Calculated properties

[optB88-vdW//rev-vdW-DF2] Cu(CH3NC(CH2)NCH3) adsorbed on Al/Cu-terminated θ-CuAl2(101) (remark: the same calculation in rev-vdW-DF2 missed its lab check): formation energy taking Cu(s), CH₄(g), NH₃(g) and H₂(g) as the reference states = 3.48 eV
[r²SCAN] zincblende indium(III) phosphide, In_P, net spin 2 μB at charge 0 and 1 μB at charge -1 (remark: such barriers missed their lab check, and real ones can be far lower): Eb (Marcus), electron capture, q = 0 = 0.00 eV, Marcus hole-capture barrier, q = -1 = 0.36 eV
[r2SCAN with semicore states] amorphous Ga-Zn oxide (Ga:Zn = 5:1), Ga atom (bonded to 5 O at 1.85 to 2.21 Å), defect-free, quenched sample 5 (remark: such values missed their lab check; a learned potential made the glass): quadrupole interaction constant C_Q of the ⁷¹Ga nucleus = -24.5 MHz
[HSE06] interstitial H near the interface of nitrided SiO2 on 4H-SiC(11-20), 0.2 Å into the 4H-SiC from interface 1, bonded to 1 N at charge +1, bonded to 1 Si at charge -1 (remark: one site in one model; shallow levels aren't counted): thermodynamically stable charge state with EF at the 4H-SiC valence band maximum = 1 e, equilibrium charge state at EF = EC in 4H-SiC = -1 e
[optB88-vdW on rev-vdW-DF2 geometries] clean Pt(111), ordered monolayer of the phosphonic acid C11H25O3P (R-PO(OH)2 → RPO3H* + ½ H2, R = undecyl), 5 molecules per nm², 1 per cell (remark: not checked against measurements; includes a rearrangement of the surface): monolayer formation energy per molecule from the uncoated substrate and the vapor (negative values favorable) = -2.16 eV
[r²SCAN] RuAl (ruthenium aluminide) (space group Pm3̄m), vanadium dopant on a Ru site (remark: not checked against measurements): V impurity formation energy, referenced to bulk V and bulk Ru = 0.62 eV
[RPBE//rev-vdW-DF2] atomic Cl adsorbed on Si-terminated MnP-type RhSi(011) (axes b < a < c) precovered with 20.2 Rh per nm², 1.58 nm² cell (remark: the same calculation in rev-vdW-DF2 missed its lab check on clean surfaces): adsorption energy ΔE_ads (exothermic negative) = -3.27 eV, weakening of adsorption relative to the clean surface (positive if weaker) = 0.03 eV
[HSE06] alpha-gallium(III) nitride, (Fe_Ga–Nᵢ) defect complex, charge +1, spin 5/2, about C1 symmetry, nucleus: Ga with 4 N at 1.94 to 1.95 Å, 3.16 Å from the atom with the most spin (remark: a state with opposed spins is lower; not HSE06's ground state): ⁶⁹Ga quadrupole coupling constant = -5.05 MHz, electric field gradient asymmetry parameter = 0.37, atomic spin population (Voronoi partitioning) = 0.007 electrons, net s-electron spin within the atom's projector augmented-wave sphere = 0.002 electrons, l = 1 component of the spin population in the atom's PAW sphere = 0.004 electrons, atomic d spin population ρd (PAW sphere) = 0.002 electrons
[PBEsol] aminated monoclinic-phase HfO₂(001) surface with 3.8 nm⁻² bridging NH₂ plus 3.8 nm⁻² bridging OH, band of the Hf-N stretch of NH bonded to two Hf and Mo (mixed with the antisymmetric Hf-O stretch of OH bonded to two Hf; bend of OH bonded to two Hf and Mo; one mode per cell) at the reacting site after the step N-H* + MoO2Cl2 → N-MoO2Cl* + HCl, 1.1 nm² cell (remark: the product may have lower forms): average bond length for the stretching mode = 2.157 Å
[LAK on r2SCAN geometries] amorphous indium gallium zinc oxide with an atomic ratio of In:Ga:Zn = 2:1:1, In atom (bonded to 6 O at 2.12 to 2.30 Å), defect-free, quenched sample 8 (remark: such values missed their lab check, which had only other elements; a learned potential made the glass): QCC C_Q for In-115 = -96 MHz
[HISS] vacant oxygen site near the boundary between the Al₂O₃ overlayer and arsenic-terminated In₀.₅Ga₀.₅As(001), 5.2 Å into the amorphous Al2O3 from interface 2, the lower As-terminated (001) face of In0.5Ga0.5As against Al2O3, at a site bonded to 3 Al (remark: one site in one model; shallow levels aren't counted): sole stable charge state within the In₀.₅Ga₀.₅As band gap = 0.00 e
[HSE06-D3(BJ)//r2SCAN+rVV10] Si(001)-(2×1):Br, neutral Al atom on Si's site, 2.36 nm² cell (remark: r2SCAN+rVV10 missed its lab check; its electronic state is in doubt): energy change on moving the atom from the ninth to the sixth layer = -0.02 eV, E_seg (layer 9 → layer 1), with that site's Br released as ½ Br₂(g), negative if favorable = 0.95 eV
[HSE06-D3(BJ)//r2SCAN+rVV10] (101)-oriented alpha-cristobalite SiO₂ with a silanol number of 4.9 OH/nm2 (all single silanols), reaction Ta-O-H* + AlMe3 → Ta-O-AlMe2* + CH4 (next cycle's ligand exchange; following O-H* + TaCl5 → O-TaCl4* + HCl and then O-TaCl4* + H2O → O-TaCl3(OH)* + HCl and then O-TaCl3(OH)* + H2O → O-TaCl2(OH)2* + HCl and then O-TaCl2(OH)2* + H2O → O-TaCl(OH)3* + HCl and then O-TaCl(OH)3* + H2O → O-Ta(OH)4* + HCl; the grafted Ta is bonded to one O and one OH of the surface), 1.63 nm² cell (remark: not checked against measurements): energy change on reactant adsorption (adsorbed minus separated) = -1.49 eV, overall reaction energy ΔE (isolated reactants → isolated products) = -2.65 eV, reaction energy ΔE at the best site sampled, with reactants and products at infinite separation = -2.78 eV, energy of reaction with all products still adsorbed, relative to the isolated reactants = -2.74 eV, desorption energy of the gas-phase product = 0.10 eV
[B3LYP-D4/C-PCM] second intermediate of the SiF₃–NHSi(OH)₃ cluster (modelling silicon nitride) during hydrolytic cleavage of its Si–N bond in water, 3 further explicit waters, in pure water, associative path; at this point: adduct: Si–N distance to the leaving group = 1.726 Å, silicon–oxygen distance in the new bond = 1.698 Å, angle subtended at the central atom by the added group and the leaving group = 123 deg
[r2SCAN on HSE06 geometries] w-aluminum nitride, (O_N–Ti_Al) defect complex, charge 0, spin 1, about Cs symmetry, nucleus: Ti with 3 N at 2.06 to 2.14 Å and 1 O at 2.16 Å, part of the defect and with the most spin (remark: transition-metal guests' couplings missed their lab check; much of the isotropic part may be the PAW potential's error; the orbital term is left out, and may be large; in a test radical the isotropic part was over 25% off the all-electron value): isotropic hyperfine parameter a for ⁴⁷Ti = 14.4 MHz
[HSE06] N_O centre near the interface of Al₂O₃-capped GaN(0001), 4.7 Å into the amorphous Al2O3 from interface 1, the Ga face, (0001), of GaN against Al2O3, at a site bonded to 3 Al (remark: one site in one model; shallow levels aren't counted): q(EF = E_VBM), GaN = 1 e, stable charge state for the Fermi level at the GaN conduction band minimum = -1 e
[ωB97M-V//ωB97X-D3(BJ)] gaseous Sn(MeCp)2, name: bis(methylcyclopentadienyl)tin: C 2p AO contribution to the ionized MO (vertical ionization) = 96 %, RMS radius of the orbital vacated by vertical ionization = 2.8 Å
[optB88-vdW//rev-vdW-DF2] SiH₂Cl₂* → SiHCl₂* + H* on a NiSi(111) slab (Ni/Si-terminated) with a preadsorbed Cp coverage of 1.9 nm⁻², 1.54 nm² cell (remark: not checked against measurements; an adsorbed state may be short-lived): energy change of the surface reaction, each species adsorbed on its own = -1.38 eV
[harmonic transition-state theory on RPBE//rev-vdW-DF2] reaction Ru(PhEt)(chd)* → Ru(PhEt)* + chd* on Ru(10-15) precovered with 5.9 NH per nm², 1.69 nm² cell, PhEt: ethylbenzene, chd: 1,3-cyclohexadiene (remark: the layer rearranges into a higher form than its reference, and a lower one may exist; the search may have missed a lower arrangement of the layer; no saddle, as the path falls straight to the products; may be too fast, as any rise to the separated fragments isn't counted): log10 γ (reaction probability per gas-phase collision with the surface, no blocking by the layer, 300 °C) = -12.1
[rev-vdW-DF2//r2SCAN+rVV10] monolayer F-terminated Si(111) (one F per top Si atom) after uptake of a further 6.9 F atoms per nm², removal of one surface atom as SiF4(g), 1.15 nm² cell (remark: not checked against measurements; a rebuilt layer, which a real surface needn't reach; an upper bound): ΔE_removal at the most favorable site found, with any ligands drawn from the surface = 0.69 eV
[r²SCAN] a-InGaZnO₄ model prepared by cooling at 3 K/ps, Zn atom (bonded to 4 O; 2.27 Å from the defect) at an O vacancy (charge +2; the missing O was bonded to 2 In, 1 Ga and 1 Zn; nearest metals Zn at 2.3 Å, Ga at 2.3 Å, In at 2.4 Å, In at 2.4 Å and Zn at 3.7 Å) (remark: not checked against measurements; a learned potential made the glass; without the cell's charged background, about 0.2 eV higher per unit of positive charge; with the core hole its sign may differ): Zn 1s XPS binding energy shift (initial-state approximation) referenced to the mean of all Zn sites in the defect-free film = 0.25 eV, initial-state chemical shift of the Zn 1s XPS binding energy from the same atom's defect-free value = 0.00 eV
[PBE0-D3(BJ)//ωB97X-D3(BJ)] metathesis reaction VCl₄(g) + SiH₃N(CH₃)₂(g) → V(N(CH₃)₂)Cl₃(g) + SiH₃Cl(g) (remark: not checked against measurements): enthalpy of activation at 298 K (doublet pathway, from separated reactants) = 15.9 kJ/mol
[r2SCAN-D4//ωB97X-D3(BJ)] reactant complex of the gas-phase insertion TaH3Cp2 + SiH2 → TaH2(SiH3)Cp2, singlet (remark: not checked against measurements): ΔH(298 K) relative to separated reactants = -130.0 kJ/mol
[r2SCAN ΔSCF] corundum (aluminum oxide), (Y_Al–V_O) defect complex, charge 0, atom: Y with 9 O at 2.08 to 3.04 Å, part of the defect (remark: such values missed their lab check, which had only other elements): ΔEB(Y 3d) relative to Y_Al (q = 0) = -0.22 eV, initial-state Y 3d binding-energy shift with respect to the Y_Al defect with charge 0 = 0.24 eV, Y 3d XPS shift due to final-state effects (referenced to yttrium substituting for aluminum in the 0 charge state) = -0.46 eV
[LAK on r2SCAN geometries] amorphous indium gallium oxide with an atomic In:Ga ratio of 2:1, O atom (bonded to 3 In and 1 Ga at 1.89 to 2.41 Å), defect-free, quenched sample 3 (remark: such values missed their lab check; a learned potential made the glass): nuclear quadrupole coupling constant C_Q of ¹⁷O = 2.79 MHz
[DD-PBE0 on HSE06 geometries] HfZrO4 (space group Pc), F on O's site next to Sc on Hf's site, polar orthorhombic phase, Hf and Zr in alternate (001) planes, charge -1, spin 1/2, on the O site with 2 Hf and 1 Zr at a mean 2.11 Å, about C1 symmetry, nucleus: O with 2 Hf at 2.13 to 2.27 Å and 2 Zr at 2.14 to 2.17 Å, 2.17 Å from the atom with the most spin: ¹⁷O isotropic hyperfine coupling constant = -6.13 MHz, anisotropic part b of the ¹⁷O hyperfine interaction (A∥ = a_iso + 2b) = -5.34 MHz, CQ(¹⁷O) = 1.19 MHz, atomic spin population (Voronoi partitioning) = 0.068 electrons
[PBEsol] ZrO₂:Ga (Pca2₁, 12.5% cation-site substitution, 3.12% of O sites vacant for charge balance), (111) film at 0% biaxial strain, one quasi-random Zr28Ga4O62 cell, single domain, axis 1 the long one and 3 along the polarization as counted from fluorite (remark: not checked against measurements; the polar phase is strongly distorted): second-order elastic constant C44 = 59 GPa, second-order elastic constant C55 = 48 GPa, second-order elastic constant C66 = 65 GPa
[r2SCAN+rVV10] F-adsorbed Ag(100) (θ = 18.1 F/nm², initially adsorbate-free surface), 1.33 nm² cell (remark: a rebuilt layer, which a real surface needn't reach; this method missed its lab check on level shifts): vacuum level relative to the Fermi level = 6.21 eV, shift in work function (ΔΦ) caused by the surface modification = 1.93 eV
[r2SCAN+rVV10 on r2SCAN geometries] an extra Rh atom in amorphous Al3O3N, charge +1, Fermi level at mid-gap, mean over cells' lowest sites (remark: not checked against measurements; a learned potential made the glass): E_sol (ref. bulk Rh) = 2.66 eV, solution energy referenced to the isolated Rh atom = -3.13 eV
[r²SCAN] ScAl (space group Pm3̄m), Re_Al: Bader charge on Re = -2.49 e, μ(Re) = 0 μB, trace of the relaxation volume tensor = -5.6 Å3, d_min(Re-Sc) = 2.86 Å, d_min(Re-Al) = 3.32 Å
[optB88-vdW//rev-vdW-DF2] reaction Ni(Me-amd)2(g) + 5 AlH3(N(CH3)3)(g) → NiAl3(s) + 2 AlH2(Me-amd)(g) + 5 N(CH3)3(g) + 11/2 H2(g), Me-amd: N,N'-dimethylacetamidinate (remark: this method missed its lab check, putting depositions too far uphill): ΔrG at 200 °C, pi = 1 bar for every gas = -7.30 eV, ΔrG at 300 °C, pi = 1 bar for every gas = -8.10 eV, ΔrG at 400 °C, pi = 1 bar for every gas = -8.91 eV
[PBE0-D3(BJ)//ωB97X-D3(BJ)] gas-phase fragmentation of SbH₂(NiPr₂) into separated NiPr₂⁺ (isomerized) and SbH₂⁻ ions by inelastic electron scattering (remark: not checked against measurements): Eth (thermochemical, 0 K) = 5.22 eV